First-principles data

| Compound | Method | Remark | Result |
|---|---|---|---|
| individual silver atom adsorbed on Si(111) whose outermost atoms are each terminated by one hydrogen atom | transition-state theory on r2SCAN+rVV10 | this method missed its lab check on barriers; may depend on the cell and k-mesh; only a scale, as the barrier is under 3 kT | per-path rate constant for hopping in the lowest-barrier direction at 100 °C 1.4e+11 s⁻¹; per-path rate constant for hopping in the lowest-barrier direction at 250 °C 3e+11 s⁻¹; per-path rate constant for hopping in the lowest-barrier direction at 400 °C 4.7e+11 s⁻¹ |
| Co monomer on a monolayer of Mo strained pseudomorphically to Ta(110) | transition-state theory on RPBE with r2SCAN+rVV10's prefactor | not checked against measurements; the added element's arrangement is assumed | per-path rate constant for hopping in the lowest-barrier direction at 25 °C 65000 s⁻¹; per-path rate constant for hopping in the lowest-barrier direction at 100 °C 2e+06 s⁻¹; per-path rate constant for hopping in the lowest-barrier direction at 250 °C 9.8e+07 s⁻¹; per-path rate constant for hopping in the lowest-barrier direction at 400 °C 8.5e+08 s⁻¹ |
| one Ru adatom on Ru(0001) with substitutional W at x = 0.25 in the first atomic layer | transition-state theory on r2SCAN+rVV10 | not checked against measurements; the program warned about an electronic state; the added element's arrangement is assumed | per-path rate constant for hopping in the lowest-barrier direction at 25 °C 5700 s⁻¹; per-path rate constant for hopping in the lowest-barrier direction at 100 °C 340000 s⁻¹; per-path rate constant for hopping in the lowest-barrier direction at 250 °C 3.6e+07 s⁻¹; per-path rate constant for hopping in the lowest-barrier direction at 400 °C 4.8e+08 s⁻¹ |
| single carbon adatom on bare TiN(111) ending in Ti | transition-state theory on rev-vdW-DF2 | the same calculation in r2SCAN+rVV10 missed its lab check on barriers; the program warned about an electronic state | per-path rate constant for hopping in the lowest-barrier direction at 25 °C 0.00021 s⁻¹; per-path rate constant for hopping in the lowest-barrier direction at 100 °C 0.48 s⁻¹; per-path rate constant for hopping in the lowest-barrier direction at 250 °C 3300 s⁻¹; per-path rate constant for hopping in the lowest-barrier direction at 400 °C 440000 s⁻¹ |
| Co monomer on a monolayer of Ta strained pseudomorphically to Mo(110) | transition-state theory on PBEsol with r2SCAN+rVV10's prefactor | not checked against measurements; functionals disagree on its spin; the added element's arrangement is assumed | per-path rate constant for hopping in the lowest-barrier direction at 25 °C 76 s⁻¹; per-path rate constant for hopping in the lowest-barrier direction at 100 °C 9600 s⁻¹; per-path rate constant for hopping in the lowest-barrier direction at 250 °C 2.4e+06 s⁻¹; per-path rate constant for hopping in the lowest-barrier direction at 400 °C 5.1e+07 s⁻¹ |
| Mo/Hf(0001) (single adatom) | transition-state theory on RPBE with PBEsol's prefactor | the same calculation in r2SCAN+rVV10 missed its lab check on barriers; functionals disagree on its spin; the slab's magnetism may be an artefact; only a scale, as the barrier is under 3 kT | per-path rate constant for hopping in the lowest-barrier direction at 250 °C 1.8e+11 s⁻¹; per-path rate constant for hopping in the lowest-barrier direction at 400 °C 3.1e+11 s⁻¹ |
| isolated Ru adatom on Co(0001) whose top layer contains Zn at a fraction of 1/4 | transition-state theory on r2SCAN+rVV10 with RPBE's prefactor | not checked against measurements; the added element's arrangement is assumed | per-path rate constant for hopping in the lowest-barrier direction at 25 °C 0.014 s⁻¹; per-path rate constant for hopping in the lowest-barrier direction at 100 °C 9.7 s⁻¹; per-path rate constant for hopping in the lowest-barrier direction at 250 °C 17000 s⁻¹; per-path rate constant for hopping in the lowest-barrier direction at 400 °C 1.1e+06 s⁻¹ |
| one Ir adatom on Ir(111) with substitutional Co at x = 0.25 in the first atomic layer | transition-state theory on PBEsol | not checked against measurements; the added element's arrangement is assumed | per-path rate constant for hopping in the lowest-barrier direction at 25 °C 7100 s⁻¹; per-path rate constant for hopping in the lowest-barrier direction at 100 °C 370000 s⁻¹; per-path rate constant for hopping in the lowest-barrier direction at 250 °C 3.4e+07 s⁻¹; per-path rate constant for hopping in the lowest-barrier direction at 400 °C 4.1e+08 s⁻¹ |